Computed values

compound & symmetry & case & functional & result & lab value \\
\hline
ferroelectric orthorhombic HfO₂(100) & - & 10.4 Å slab & HSE06@PBE & ionization energy 8.41 eV & - \\
IrO₂ & - & (100) slab, around 11 Å in thickness & DFT-PBEsol & DOS near E_F (about ±0.2 eV) 0.784 states/eV per atom & - \\
hexagonal MoFe₃(0001) & P6₃/mmc & 4.0 Å slab & EAM (force field) & surface formation energy 1.41 J/m^2 & - \\
tetragonal Zr₂TaC₃(001) & I4/mmm & 20.6 Å slab & DFT-PBEsol & DOS near E_F (about ±0.2 eV) 0.228 states/eV per atom & - \\
hexagonal WTiSi₂(010) & P6̄m2 & 7.4 Å slab & DFT (LDA) & DOS near E_F (about ±0.2 eV) 0.820 states/eV per atom & - \\
monoclinic ordered HfGe₀.₅Si₁.₅ & C2 & - & DFT-PBEsol & shortest interatomic distance 2.616 Å & - \\
orthorhombic Hf₄CN(100) & Cmmm & 15.2 Å slab & DFT-PBE & mean NN distance 2.239 Å; separation of the film's two opposite outermost atomic planes 14.13 Å; shortest interatomic distance 2.182 Å & - \\
trigonal AgAlS₂ & P3m1 & Cd_Al center, 1 in every 9 substituted & DFT-PBEsol & a-axis length 3.532 Å; c-axis lattice parameter 6.734 Å; mean dopant-site bond length (CN = 6) 2.614 Å; change in cell volume per atom 1.831 % & - \\
trigonal ZrSeTe & P3̄m1 & atomically thin sheet, 2 layers thick & PBE+D3(BJ) & workfunction 5.02 eV & - \\
cubic AlN(110) & F4̄3m & 4.6 Å slab & DFT (r2SCAN) & ionization energy 5.38 eV & AlN (P63mc): ionisation energy 9.5 eV (air-exposed epitaxial film, unchanged after sputter and anneal, synchrotron ARUPS) \\
MnFe2Co & P4mm & - & RPBE & calculated band gap 0.00 eV & - \\
monoclinic Ti₄Al₃Si₄Ge & C2 & - & DFT-PBEsol & volume per atom 14.9 Å3/atom & - \\